Computed values

Q: What does r²SCAN+rVV10 give for a freestanding HfO2 membrane with (112) faces and 8 cation layers, derived from the tetragonal P42/nmc polymorph ((a, b, c) = (3.6, 3.6, 5.2) Å for indexing, 2:1 F-for-O exchange on both faces, 3 O replaced per face per 36 Å² cell) (remark: not checked against measurements; it may have no barrier to the lower form; only metastable)?
A: The σ_surf along the 5.04 Å cell vector (tension-positive convention) is -0.12 N/m, the surface stress in the in-plane direction orthogonal to the 5.04 Å edge of the surface cell (positive values tensile) is -1.09 N/m and the magnitude of the shear component of the surface stress along the 5.04 Å axis is 0.18 N/m.